DFT results

## Σ5 (740)/(810)[001] asymmetric tilt grain boundary in fcc Rh
PBEsol + Landauer transport results
remark: the same calculation in r2SCAN missed its lab check
RA product: 0.466 fΩ m²
average probability that an electron coming from the (740) grain is reflected: 52.0 %
average probability that an electron coming from the (810) grain is reflected: 52.5 %
Landauer conductance per unit area: 1.120 ×10¹⁵ S/m²

## the reaction SiI* → I* + Si* on Si-terminated C49-TiSi2(021) (axes a < c < b)
harmonic transition-state theory on RPBE//rev-vdW-DF2 results
remark: the barrier may be too low, as DFT didn't follow the whole path
log10(kf/s⁻¹) at 200 °C: 7.3
log10(kf/s⁻¹) at 300 °C: 8.2
log10(kf/s⁻¹) at 400 °C: 8.8
log10 of the backward rate constant in site⁻¹ s⁻¹ at 300 °C and unit coverages: 7.7